{"formula": "orthorhombic Cr2AgKO7", "sg": "#62", "xc": "DFT-r2SCAN", "gap slope with pressure [meV/GPa]": -61.0, "calculated gap slope with log volume [eV]": 1.73, "calculated least direct gap slope with log volume [eV]": 1.50, "hydrostatic bulk modulus [GPa]": 28.4}
{"formula": "orthorhombic AlMg14Ca", "sg": "#38", "xc": "DFT-r2SCAN", "resistivity times mean free path along worst axis [×10⁻¹⁶ Ω m²]": 18.9}
{"formula": "HfNiZnAl", "sg": "F-43m", "xc": "DFT-r2SCAN", "mean Bader basin volume (Hf) [Å³]": 13.8, "mean Bader basin volume (Ni) [Å³]": 17.9, "mean Bader basin volume (Zn) [Å³]": 16.8, "mean Bader basin volume (Al) [Å³]": 10.4}
{"formula": "tetragonal Ir2NbTiCa", "sg": "#119", "xc": "DFT-r2SCAN", "energy of formation [eV per atom]": -0.68}
{"formula": "In2MoO6", "sg": "P42/mnm", "xc": "r2SCAN shifted to the HSE06 gap", "refractive index at long wavelengths": 2.34, "electronic permittivity": 5.47, "refractive index at 589 nm": 2.48, "birefringence at long wavelengths": 0.109, "birefringence at 589 nm": 0.104, "onset of direct absorption at 1 per μm [eV]": 3.01}
{"formula": "orthorhombic MoW14Nb", "sg": "#65", "xc": "DFT-r2SCAN", "volume [Å³ per atom]": 16.0}
{"formula": "tetragonal Rh9MnW2", "sg": "#123", "xc": "DFT-r2SCAN", "site moments (Mn) [μB]": 3.92}
{"formula": "monoclinic InSb2Te", "sg": "#12", "xc": "r2SCAN+rVV10", "width of hyperbolic range [eV]": 0.00, "mean interband ε2 from 800 to 2500 nm": 46}
{"formula": "tetragonal PdNiSrAs2", "sg": "#129", "xc": "DFT-r2SCAN", "plasma frequency [eV]": 4.02, "rms Fermi velocity [×10⁵ m/s]": 4.49, "resistivity times mean free path [×10⁻¹⁶ Ω m²]": 15.9, "lowest plasma frequency [eV]": 1.51, "highest plasma frequency [eV]": 4.80, "resistivity times mean free path along best axis [×10⁻¹⁶ Ω m²]": 11.3}
{"formula": "Sr4Pd2Al3", "sg": "C2/m", "xc": "DFT-r2SCAN", "calculated band gap [eV]": 0.00}
{"formula": "orthorhombic AlTaSi", "sg": "#43", "xc": "DFT-r2SCAN", "plasma frequency [eV]": 4.41, "rms Fermi velocity [×10⁵ m/s]": 6.26, "resistivity times mean free path [×10⁻¹⁶ Ω m²]": 17.0, "lowest plasma frequency [eV]": 4.36, "highest plasma frequency [eV]": 4.50, "resistivity times mean free path along best axis [×10⁻¹⁶ Ω m²]": 16.7}
{"formula": "tetragonal InZn2Ni3", "sg": "#123", "xc": "DFT-r2SCAN", "nearest neighbours (Ni–Zn) [Å]": 2.48, "nearest neighbours (Ni–In) [Å]": 2.70}
{"formula": "orthorhombic ZnCdPbO4", "sg": "#74", "xc": "DFT-r2SCAN", "nearest neighbours (Zn–O) [Å]": 1.99, "nearest neighbours (Pb–O) [Å]": 2.14, "nearest neighbours (Cd–O) [Å]": 2.28}
{"formula": "monoclinic BiAsO3", "sg": "#11", "xc": "r2SCAN+rVV10", "hydrostatic bulk modulus [GPa]": 25.1}
{"formula": "tetragonal ZnZr4", "sg": "#87", "xc": "DFT-r2SCAN", "field gradient Vzz (Zr) [×10²¹ V/m²]": 3.01, "field gradient's asymmetry (Zr)": 0.51, "quadrupole coupling size (Zr) [MHz]": 12.8, "highest NQR line (Zr) [MHz]": 3.67, "field gradient Vzz (Zn) [×10²¹ V/m²]": 0.70, "field gradient's asymmetry (Zn)": 0.00}
{"formula": "cubic Cu2PtPd", "sg": "#225", "xc": "DFT-r2SCAN", "interband ε2 (0.5 eV)": 45, "interband ε2 (0.75 eV)": 31, "interband ε2 (1 eV)": 23, "interband ε2 (1.25 eV)": 24, "interband ε2 (1.5 eV)": 23, "interband ε2 (2 eV)": 20}
{"formula": "rhombohedral Ir3NiLa2", "sg": "#166", "xc": "DFT-r2SCAN", "states at the Fermi level [per eV per atom]": 0.57}
{"formula": "orthorhombic Ni2V2NbTa", "sg": "#38", "xc": "DFT-r2SCAN", "absorption of a small sphere in water (400 to 700 nm) [μm²/μm³]": 11, "absorption of a small sphere in water (700 to 1350 nm) [μm²/μm³]": 3.3}
{"formula": "monoclinic GaIr2Ti8", "sg": "#12", "xc": "DFT-r2SCAN", "states at Fermi level with spin-orbit coupling [per eV per atom]": 0.66}
{"formula": "tetragonal K7O2Cl3", "sg": "#139", "xc": "r2SCAN+rVV10", "electrons per atom (filled shells, K 3p)": 6.0, "band centre from the valence band top (filled shells, K 3p) [eV]": -14.12, "electrons per atom (filled shells, O 2p)": 5.4, "band centre from the valence band top (filled shells, O 2p) [eV]": -0.56, "electrons per atom (filled shells, Cl 3p)": 5.8, "band centre from the valence band top (filled shells, Cl 3p) [eV]": -4.34}
{"formula": "monoclinic Na3K2P3O10", "sg": "#15", "xc": "DFT-r2SCAN", "r2SCAN gap without the coupling [eV]": 5.23}
{"formula": "rhombohedral Ba2TiO6Te", "sg": "#146", "xc": "DFT-r2SCAN", "distance to the next valence band [eV]": 1.59}
{"formula": "monoclinic Cd2AsCl2", "sg": "#14", "xc": "r2SCAN+rVV10 shifted to the HSE06 gap", "refractive index at 589 nm (along b)": 2.43, "refractive index at 589 nm (perpendicular to the bc plane)": 2.45, "refractive index at 589 nm (along c)": 2.57}
{"formula": "Cs2Pt3S4", "sg": "Fmmm", "xc": "r2SCAN+rVV10", "mean Bader charge (Cs) [e]": 0.82, "mean Bader charge (Pt) [e]": 0.15, "mean Bader charge (S) [e]": -0.52}